Calculations on substitutional tungsten in cubic C in Fd3̄m (charge +1, spin 1/2, about D2d symmetry, nucleus: W with 12 C at 1.86 to 2.60 Å, part of the defect and with the most spin) with DD-PBE0 on HSE06 geometries (remark: transition-metal guests' couplings missed their lab check; the orbital term is left out, and may be large; the isotropic part lacks core polarization) yield an axial ¹⁸³W hyperfine coupling b (A∥ = a + 2b) of -28.4 MHz.

With DD-PBE0 on HSE06 geometries, we obtain for W on Hf's site next to a vacancy of O in HfZrO4 in Pc (polar orthorhombic phase, Hf and Zr in alternate (001) planes, charge +3, spin 1/2, on the O site with 2 Hf and 2 Zr at a mean 2.19 Å, about C1 symmetry, nucleus: W with 6 O at 1.81 to 2.13 Å, part of the defect and with the most spin) (remark: transition-metal guests' couplings missed their lab check; the orbital term is left out, and may be large; the isotropic part lacks core polarization) an axial ¹⁸³W hyperfine coupling b (A∥ = a + 2b) of -35.1 MHz.